Simulation summary

compound  symmetry  functional  result
orthorhombic NpAuRbTe₃  #63  r2SCAN+rVV10 shifted to the HSE06 gap  refractive index at long wavelengths 2.95; electronic permittivity 8.67; refractive index at 589 nm 3.04; birefringence at long wavelengths 0.490; birefringence at 589 nm 0.549; onset of direct absorption at 1 per μm 1.53 eV
tetragonal BiAcOSe₂  #129  r2SCAN shifted to the HSE06 gap + SOC  refractive index at long wavelengths 4.40; electronic permittivity 19.3; refractive index at 589 nm 2.87; birefringence at long wavelengths 1.893; birefringence at 589 nm 0.048; onset of direct absorption at 1 per μm 0.52 eV
monoclinic Tb₂PmK₃Te₆  #12  r2SCAN+rVV10 shifted to the HSE06 gap  refractive index at long wavelengths 2.50; electronic permittivity 6.27; refractive index at 589 nm 2.82; birefringence at long wavelengths 0.180; birefringence at 589 nm 0.330; onset of direct absorption at 1 per μm 2.79 eV
trigonal Ta₂YRb₃O₈  #164  r2SCAN shifted to the HSE06 gap  refractive index at long wavelengths 1.75; electronic permittivity 3.06; refractive index at 589 nm 1.77; birefringence at long wavelengths 0.052; birefringence at 589 nm 0.055; Abbe number 45
cubic ordered GaSb₀.₂₅As₀.₇₅  #215  r2SCAN+rVV10 shifted to the HSE06 gap  refractive index at long wavelengths 3.45; electronic permittivity 11.9; refractive index at 589 nm 4.03; onset of direct absorption at 1 per μm 0.89 eV; calculated onset above band gap 0.06 eV; onset of direct absorption at 10 per μm 2.28 eV
trigonal PuMnNaBr₆  #163  r2SCAN+U+rVV10 shifted to the HSE06 gap  refractive index at long wavelengths 1.79; electronic permittivity 3.20; refractive index at 589 nm 1.82; birefringence at long wavelengths 0.037; birefringence at 589 nm 0.041; Abbe number 39
hexagonal TaNaSeS  #186  r2SCAN shifted to the HSE06 gap  refractive index at long wavelengths 3.21; electronic permittivity 10.3; refractive index at 589 nm 4.32; birefringence at long wavelengths 0.730; birefringence at 589 nm 1.615; onset of direct absorption at 1 per μm 1.82 eV
trigonal Pm₂TeS₂  #164  r2SCAN+rVV10 shifted to the HSE06 gap  refractive index at long wavelengths 2.64; electronic permittivity 6.95; refractive index at 589 nm 2.85; birefringence at long wavelengths 0.042; birefringence at 589 nm 0.068; onset of direct absorption at 1 per μm 2.87 eV
rhombohedral Sn₃NiCu₂S₈  #166  r2SCAN shifted to the HSE06 gap  refractive index at long wavelengths 2.95; electronic permittivity 8.73; refractive index at 589 nm 3.47; birefringence at long wavelengths 0.020; birefringence at 589 nm 0.189; onset of direct absorption at 1 per μm 1.57 eV
orthorhombic UAgSr₂S₅  #36  r2SCAN+rVV10 shifted to the HSE06 gap  refractive index at long wavelengths 2.53; electronic permittivity 6.41; refractive index at 589 nm 2.83; birefringence at long wavelengths 0.249; birefringence at 589 nm 0.399; onset of direct absorption at 1 per μm 1.52 eV